DFT results

Crystal	Symmetry	Theory	Remark	Magnetic moment per atom [μ_B/atom]
LaYS4	P21	rev-vdW-DF2	-	0.00
AsKMg3Te2	No. 194	r2SCAN	-	0.00
CaIn8Sc7Te16	No. 12	r2SCAN+rVV10	-	0.00
O48Sb15TaW8	No. 1	r2SCANh	-	0.00
O6Pb2SbY	No. 146	r2SCAN	-	0.00
Ba2NNb2O5	No. 6	r2SCAN	-	0.00
BNaO8Si3	No. 2	r2SCAN+rVV10	-	0.00
Cs3Li2MgPSeS	P4/nmm	rev-vdW-DF2	-	0.00
Bi6C14Cs2Pb	No. 6	r2SCAN+rVV10	-	0.00
AlCuTe2	No. 29	r2SCAN+rVV10	-	0.00
AuS3Ta	No. 63	r2SCAN	-	0.00
CsTi28B32O8N8	R-3m	r2SCAN+rVV10	-	0.00
Hg2TiV4W8	No. 11	r2SCAN	the magnetic order is undecided	0.00
La3Sc5O12	Ia-3d	HSE06	-	0.00
fluorite HfO2	-	r2SCAN	-	0.00
O20PbSn9	No. 65	r2SCAN+rVV10	-	0.00
IrPt2Zr	No. 123	PBEsol	-	0.00
Ba3FeW2O12	C2/c	r2SCAN+U	-	0.00
Li4Mg4Sr	No. 139	r2SCAN	-	0.00
Ta9W12SnBi	P4mm	r2SCAN	-	0.00
O4ThZr	No. 4	HSEsol	-	0.00
CaB2O4	P63	r2SCAN	-	0.00
S7Sc37Si30	No. 12	r2SCAN	the magnetic order is undecided	0.00
AgAuS3Te	No. 11	r2SCAN	-	0.00